{"formula": "Al2VHfN2", "sg": "#38", "xc": "optB86b-vdW", "DOS within ~0.2 eV of EF [states/eV per atom]": 0.576}
{"formula": "Mo3Ta5", "sg": "P4/mmm", "xc": "LDA (VWN)", "DOS within ~0.2 eV of EF [states/eV per atom]": 0.846}
{"formula": "CoCuRbTe2", "sg": "#119", "case": "fixed RbCuMnTe2 cell", "xc": "DFT (LDA)", "DOS within ~0.2 eV of EF [states/eV per atom]": 1.056, "spin polarisation near the Fermi level [%]": -58.81, "largest local magnetic moment (spin contribution) [μB]": 1.868}
{"formula": "Al6Ga2Mn", "sg": "#189", "case": "-1% strain applied along the [0001] axis", "xc": "r2SCAN+rVV10", "DOS within ~0.2 eV of EF [states/eV per atom]": 0.281, "strain energy [meV atom⁻¹]": 0.588, "uniaxial stress (+ tensile, − compressive) [GPa]": -1.273}